otherwise H-covered Si(001)-2×1, band of the antisymmetric C-H stretch of CH3 bonded to Si (2 modes per cell) at the reacting site after the step SiH3CH3(g) → SiH2CH3* + H* (at the two atoms of one dimer (bare Ge and bare Ge)), 2.4 nm² cell by r²SCAN+rVV10 (remark: the product may have lower forms) → harmonic wave number of the lowest-energy mode in the band 3098 1/cm, position of the band's highest-lying mode in the harmonic approximation 3114 1/cm
β-Si3N4(0001) covered with NH2 (6.0 nm⁻²) and NH (6.0 nm⁻²), band of the symmetric C-H stretch of CH3 bonded to N (mixed with the C-H stretch of CH3 bonded to N; 2 modes per cell) at the reacting site after the step N-H* + HfCp(NMe2)3 → N-Hf(C5H5)(NMe2)2* + HNMe2, 1.5 nm² per periodic cell by r²SCAN+rVV10 (remark: such values missed their lab check in r2SCAN+rVV10; the product may have lower forms) → harmonic wave number of the lowest-energy mode in the band 2914 1/cm, position of the band's highest-lying mode in the harmonic approximation 2925 1/cm, harmonic vibrational wavenumber for light polarised along the surface normal 2925 1/cm, harmonic wavenumber ν̃ probed by an in-plane electric field 2917 1/cm
Q³ α-cristobalite SiO2(101) surface (4.9 SiOH nm⁻²), band of the bend of OH bonded to Hf and Si (mixed with the bend of OH bonded to Si; motion of the slab's own bonds; the higher in wavenumber of 2 such; 2 modes per cell) at the reacting site before the step Hf-O-H* + SiCl4 → Hf-O-SiCl3* + HCl (earlier: HfCl4 binds at O-H and loses Cl as HCl, then H2O replaces the grafted group's Cl with OH, releasing HCl (three times)), 1.6 nm² per periodic cell by r²SCAN+rVV10 (remark: such values missed their lab check in r2SCAN+rVV10) → harmonic wave number of the lowest-energy mode in the band 996 1/cm, position of the band's highest-lying mode in the harmonic approximation 1015 1/cm, harmonic vibrational wavenumber for light polarised along the surface normal 996 1/cm, harmonic wavenumber ν̃ probed by an in-plane electric field 1005 1/cm